SevenNet-l3i5+D3(BJ) (machine-learned potential) run on rutile HfO2 (space group P42/mnm) finished: total-energy difference E − E_P21/c = 39.62 meV per atom
r2SCAN run on Na3YCl6 (space group Fm-3m) finished: total-energy difference E − E_P21/c = 154.1 meV per atom
LDA run on akimotoite (MgO3Si) (space group R-3, No. 148) (remark: doubtful: it includes the strain energy of another functional's geometry) finished: total-energy difference E − E_P21/c = 25.29 meV per atom
PBE run on NaSb (space group P63/mmc), started as wurtzite (remark: doubtful: it includes the strain energy of another functional's geometry) finished: total-energy difference E − E_P21/c = 637.6 meV per atom